{"formula": "Σ17(334)[1-10] symmetric tilt interface in a bicrystal of fcc Ag", "xc": "r2SCAN + Landauer transport", "remark": "this method missed its lab check; a lower structure may exist; may depend on the cell's size; the boundary changed form in its last relaxation", "areal resistance [fΩ m²]": 0.102, "average electron reflection coefficient [%]": 8.13, "area-normalised Landauer conductance, G/A [×10¹⁵ S/m²]": 0.7942}
{"formula": "monoclinic HfO₂", "case": "ruthenium incorporated on the hafnium sublattice", "xc": "HSE06", "full width at half maximum of the emission band at 300 K for electron capture at charge 0 [eV]": 0.64}
{"formula": "chd adsorbed on Ru(10-11)", "case": "chd: 1,3-cyclohexadiene", "xc": "optB88-vdW//rev-vdW-DF2", "remark": "the same calculation in rev-vdW-DF2 missed its lab check on binding energies; some starts fell apart, so it may be short-lived", "harmonic-oscillator adsorption free energy at 10 Pa, 200 °C [eV]": -1.16, "harmonic-oscillator adsorption free energy at 10 Pa, 300 °C [eV]": -0.87, "harmonic-oscillator adsorption free energy at 10 Pa, 400 °C [eV]": -0.57}
{"formula": "dried a-SiO₂ with strained, exposed Si atoms and 1.4 free OH groups per nm²", "case": "surface Si atom (bonded to 4 O, and to O of the adsorbate; 1.5 Å below the adsorbate-free surface's top heavy atom) beside intact adsorbed acetone, surface concentration Γ = 0.69 nm⁻²", "xc": "r2SCAN ΔSCF on r2SCAN+rVV10 geometries", "remark": "its lab check passed, but had no case like this; one small patch, and a learned potential made the glass; the surface is metastable, as it has a lower form; at best metastable, as a reacted form is lower", "E_B(Si 2p3/2) (adsorbate-free surface E_vac = 0, calibrated to one experimental line) [eV]": 109.49, "silicon 2p3/2 core-electron binding energy shift (ΔCEBE) from the same level in the substrate [eV]": 0.68, "Si 2p3/2 CLS in the initial-state approximation, relative to the substrate peak [eV]": 0.91, "Si 2p3/2 XPS shift due to final-state effects, measured from the substrate's own peak [eV]": -0.23}
{"formula": "the reaction WH2Cp2* + O* → WH2(cyclo[CCHCHCHCH])(Cp)* + OH* on W(110)", "xc": "optB88-vdW//rev-vdW-DF2", "remark": "the same calculation in rev-vdW-DF2 missed its lab check; the barrier may be far too high, as the path may not begin at the reactant's lowest pose", "E_a relative to separately adsorbed reactants [eV]": 2.01}
{"formula": "bare C54-TiSi2(001)", "case": "tricarbonyl(trimethylenemethane)ruthenium adsorbed on a full inhibitor layer of 3-hexyne (bound by hexyne → C6H9* + H*; 2.6 per nm²), 1.57 nm² cell, gas at 10 Pa", "xc": "transition-state theory on rev-vdW-DF2//r2SCAN+rVV10", "remark": "not checked against measurements; the slab has a lower form; with estimated vibrations", "base-10 logarithm of the equilibrium fractional coverage of the intact adsorbate at 250 °C, without reactions": -10.3}
{"formula": "clean GaN (10-10) facet", "case": "reaction AsH3(g) → AsH2* + H* (dissociative adsorption; AsH2 goes to the Ga atom and H to the N atom) at two bonded surface atoms (bare Ga and bare N), A = 1.32 nm² per surface cell", "xc": "rev-vdW-DF2//r2SCAN+rVV10", "remark": "r2SCAN+rVV10 missed its lab check on barriers; a higher saddle may lie on the way", "activation barrier relative to the adsorbed state [eV]": 0.72, "transition-state energy relative to the separated reactants [eV]": -0.02, "E_a,rev [eV]": 2.34}
{"formula": "CH₃CC adsorbed on the Mo/N-terminated (001) surface of β-Mo₂N", "xc": "rev-vdW-DF2", "minimum adsorbate–surface C–Mo distance [Å]": 2.15, "maximum C-C bond length within the adsorbate [Å]": 1.49, "intramolecular C–H bond length of the adsorbed species [Å]": 1.10}